Computed values

Q: What does HSE give for a nearest-neighbor Ti_Al–Zn_Al pair in aluminum nitride (in its lowest form at each charge) (remark: not checked against measurements)?
A: The E(+1/0) - E_VBM is 0.39 eV, the pressure coefficient of the (+1/0) charge transition level with respect to the valence band edge is -3 meV/GPa and the pressure coefficient of the (+1/0) transition level relative to the conduction band, as depth below the CBM is 46 meV/GPa.